According to r²SCAN, ErZnAl (space group No. 194) has a ratio of the second-greatest to the greatest of the three principal plasma energies of 1, a share of sunlight that a flat surface absorbs of 43 %, a transmittance of daylight through a film 200 nm thick of 0.00 %, a plasmonic quality −ε1/ε2 at 555 nm of 0.19, a reflectance at 555 nm of 44 % and a contrast of the reflectance between polarisations at 555 nm of 20 points.